compound	space group	case	theory	remark	result
Ba2HfSe4	I4/mmm	-	DFT-PBEsol	-	lowest zone-center optical phonon frequency (negative if imaginary) -31.95 cm^-1
AlB2N3	P3m1	-1% biaxial strain in the (11-20) plane	DFT-HSE06	-	computed VBM–CBM gap 4.5 eV
TaNbCo2Si2	P-4m2	+1.5% biaxial strain in the (001) plane	MACE-MPA-0 (machine-learned potential)	-	V/N 15 Å^3/atom
Rb2AsCl5	I4mm	-	TPSS	doubtful	electron band mass 1.13 m_e